According to r2SCAN, cubic NiFeTaTi in F-43m, No. 216 (remark: doubtful) has a ΔE_f of -0.15 eV per atom.
At the r2SCAN level, orthorhombic Zn2MoTi3 in Cmmm, No. 65 shows a Debye temperature (elastic) of 365.0 K.
At the PET-OMat-S (machine-learned potential) level, rhombohedral Al3Co3Si in R-3m, No. 166 shows a lowest Γ-point phonon frequency excluding acoustic modes (imaginary reported as negative) of 104.5 cm⁻¹.
At the PET-MAD-S 1.6 (machine-learned potential) level, Ti2ZrTaW4Si4 in Amm2 (on the lattice of Hf2ZrTaW4Si4) shows a bulk modulus of 176 GPa.
At the r2SCAN level, monoclinic BaTi2O5 (barium dititanate) in C2/m, No. 12 (at 12 GPa) shows a largest O–ligand distance in the first coordination shell of 2.115 angstrom and a (V − V_0)/V_0 of -7.222 %.
At the PET-OMAD-S (machine-learned potential) level, tetragonal AlInAuCuTe4 in I-4, No. 82 (+1.6% biaxial strain in the (110) plane, other dimensions held) shows an E_strain of 5.435 meV/atom and an average in-plane normal stress (+ tensile, − compressive) of 1.771 GPa.
At the LDA+U level, tetragonal CoNb2O6 (cobalt niobate) in P42/mnm, No. 136 shows a total magnetic moment per atom of 0.33 μB per atom.
According to PBEsol, rhombohedral Ga6O in R-3m, No. 166 has a ΔE_f of -0.31 eV per atom.
At the PBEsol level, monoclinic MgAgCaSr in Pm, No. 6 shows an average DOS within approximately ±0.4 eV of the Fermi level of 0.756 states/eV per atom.
According to BEEF-vdW, monoclinic RhTa in P21/m, No. 11 has a bulk modulus of 224 GPa.
According to HSE06, monoclinic Mn5Li7O12 in P2/m, No. 10 has a calculated band gap E_g of 0.00 eV.
According to PET-OMAD-S (machine-learned potential), orthorhombic LiCN (lithium cyanide) in Pnma, No. 62 has a polycrystalline shear modulus in the Voigt-Reuss-Hill approximation of 4.96 GPa, a Young's modulus E in the Hill approximation of 11.87 GPa, a Voigt-Reuss-Hill Poisson ratio ν_VRH of 0.196, a polycrystalline longitudinal sound velocity of 3.490 km s⁻¹, a transverse elastic wave velocity in the polycrystal of 2.146 km s⁻¹ and a Debye temperature (elastic) of 274.6 K.